MoO2I* on Mo(110) was studied in detailed balance with unit sticking on r2SCAN+rVV10//rev-vdW-DF2 (remark: the same calculation in rev-vdW-DF2 missed its lab check on binding energies; a bond is so stretched that an adsorbate may be little more than its pieces; some starts fell apart, so it may be short-lived), where its log10(k_des/s⁻¹) at 200 °C equals -52.1, its log10(k_des/s⁻¹) at 300 °C equals -39.7 and its log10(k_des/s⁻¹) at 400 °C equals -31.0.
Within detailed balance with unit sticking on RPBE//rev-vdW-DF2, Ni(CH2CHCH2)2 adsorbate on Ni-terminated δ-Ni2Si(100) (lattice axes b < a < c) (remark: the same calculation in rev-vdW-DF2 missed its lab check on binding energies) is found to have a log10(k_des/s⁻¹) at 200 °C of 5.8, a log10(k_des/s⁻¹) at 300 °C of 8.0 and a log10(k_des/s⁻¹) at 400 °C of 9.4.
Within detailed balance with unit sticking on optB88-vdW//rev-vdW-DF2, Al(acac)I2 adsorbed on Al-terminated θ-CuAl2(001) (acac: acetylacetonate) (remark: the same calculation in rev-vdW-DF2 missed its lab check on binding energies; an adsorbate has partly split) is found to have a log10(k_des/s⁻¹) at 200 °C of -6.1, a log10(k_des/s⁻¹) at 300 °C of -1.5 and a log10(k_des/s⁻¹) at 400 °C of 1.6.
MoO2 adsorbed on Mo/N-terminated β-Mo2N(001) was studied in detailed balance with unit sticking on optB88-vdW//rev-vdW-DF2 (remark: the same calculation in rev-vdW-DF2 missed its lab check on binding energies), where its log10(k_des/s⁻¹) at 200 °C equals -47.1, its log10(k_des/s⁻¹) at 300 °C equals -35.7 and its log10(k_des/s⁻¹) at 400 °C equals -27.7.
the Ti(C6H6)2 adsorbate on the N/Ti-terminated TiN(100) facet was studied in detailed balance with unit sticking on optB88-vdW//rev-vdW-DF2 (remark: the same calculation in rev-vdW-DF2 missed its lab check on binding energies), where its log10(k_des/s⁻¹) at 200 °C equals 5.9, its log10(k_des/s⁻¹) at 300 °C equals 7.7 and its log10(k_des/s⁻¹) at 400 °C equals 9.0.
Within detailed balance with unit sticking on rev-vdW-DF2, SiCl3CH3 on tetragonal MoSi2(112) with Si termination (remark: this method missed its lab check on binding energies) is found to have a log10(k_des/s⁻¹) at 200 °C of 12.0, a log10(k_des/s⁻¹) at 300 °C of 12.6 and a log10(k_des/s⁻¹) at 400 °C of 13.0.
Within detailed balance with unit sticking on optB88-vdW//rev-vdW-DF2, C6H6* on Rh(211) (remark: the same calculation in rev-vdW-DF2 missed its lab check on binding energies) is found to have a log10(k_des/s⁻¹) at 200 °C of -8.0, a log10(k_des/s⁻¹) at 300 °C of -3.7 and a log10(k_des/s⁻¹) at 400 °C of -0.6.
Al(EtCp)Cl2 adsorbed on Al/Co-terminated CoAl(110) was studied in detailed balance with unit sticking on RPBE//rev-vdW-DF2 (remark: the same calculation in rev-vdW-DF2 missed its lab check on binding energies), where its log10(k_des/s⁻¹) at 200 °C equals 7.5, its log10(k_des/s⁻¹) at 300 °C equals 9.6 and its log10(k_des/s⁻¹) at 400 °C equals 11.0.
Within detailed balance with unit sticking on r2SCAN+rVV10//rev-vdW-DF2, cyclo[CH(SiCl3)CHCHCHCH] adsorbed on Si-terminated Mo3Si(110) (remark: the same calculation in rev-vdW-DF2 missed its lab check on binding energies) is found to have a log10(k_des/s⁻¹) at 200 °C of 10.1, a log10(k_des/s⁻¹) at 300 °C of 11.5 and a log10(k_des/s⁻¹) at 400 °C of 12.5.
Within detailed balance with unit sticking on rev-vdW-DF2, Al-terminated Al3Ti(110) with an adsorbed I atom (remark: this method missed its lab check on binding energies) is found to have a log10(k_des/s⁻¹) at 200 °C of -14.6, a log10(k_des/s⁻¹) at 300 °C of -9.7 and a log10(k_des/s⁻¹) at 400 °C of -6.2.
Within detailed balance with unit sticking on optB88-vdW//rev-vdW-DF2, CH3CHCH2 adsorbed on Al-terminated γ-TiAl(110) (remark: the same calculation in rev-vdW-DF2 missed its lab check on binding energies) is found to have a log10(k_des/s⁻¹) at 200 °C of 11.6, a log10(k_des/s⁻¹) at 300 °C of 12.2 and a log10(k_des/s⁻¹) at 400 °C of 12.6.
Within detailed balance with unit sticking on rev-vdW-DF2, cyclo[CH2CH2CH2CHCH] adsorbed on Cu(111) (remark: this method missed its lab check on binding energies) is found to have a log10(k_des/s⁻¹) at 200 °C of 10.7, a log10(k_des/s⁻¹) at 300 °C of 11.7 and a log10(k_des/s⁻¹) at 400 °C of 12.3.
Within detailed balance with unit sticking on r2SCAN+rVV10//rev-vdW-DF2, SiI2 adsorbed on the (010) surface of NiSi with mixed Ni/Si termination (lattice parameters b < a < c) (remark: the same calculation in rev-vdW-DF2 missed its lab check on binding energies) is found to have a log10(k_des/s⁻¹) at 200 °C of -20.0, a log10(k_des/s⁻¹) at 300 °C of -13.5 and a log10(k_des/s⁻¹) at 400 °C of -9.0.
Within detailed balance with unit sticking on optB88-vdW//rev-vdW-DF2, Al(CH3)2Cl adsorbed on W(110) (remark: the same calculation in rev-vdW-DF2 missed its lab check on binding energies; some starts fell apart, so it may be short-lived) is found to have a log10(k_des/s⁻¹) at 200 °C of -3.2, a log10(k_des/s⁻¹) at 300 °C of 0.4 and a log10(k_des/s⁻¹) at 400 °C of 3.0.
CH3 adsorbed on Si/Ti-terminated C54-TiSi2(131) (axes a < b < c) was studied in detailed balance with unit sticking on r2SCAN+rVV10//rev-vdW-DF2 (remark: the same calculation in rev-vdW-DF2 missed its lab check on binding energies), where its log10(k_des/s⁻¹) at 200 °C equals -6.2, its log10(k_des/s⁻¹) at 300 °C equals -2.2 and its log10(k_des/s⁻¹) at 400 °C equals 0.5.
adsorbed cyclo[CH2CH2CH2CHCH] on the Al-terminated Al3Ta(110) surface was studied in detailed balance with unit sticking on r2SCAN+rVV10//rev-vdW-DF2 (remark: the same calculation in rev-vdW-DF2 missed its lab check on binding energies), where its log10(k_des/s⁻¹) at 200 °C equals 12.2, its log10(k_des/s⁻¹) at 300 °C equals 13.1 and its log10(k_des/s⁻¹) at 400 °C equals 13.7.